DFT results

[r²SCAN] ZrTaSn (space group P4/nmm): E_f = -0.39 eV atom⁻¹
[WC] Ru₄RhAl₅ (space group P4/m) (remark: doubtful: it includes the strain energy of another functional's geometry): E_f = -0.73 eV atom⁻¹
[LDA] ordered PbSe₀.₆Te₀.₄ (space group R3m) (remark: doubtful: it includes the strain energy of another functional's geometry): E_f = -0.18 eV atom⁻¹
[BLYP] Cd5S4Se (space group I-4) (remark: doubtful: it includes the strain energy of another functional's geometry): E_f = -0.66 eV atom⁻¹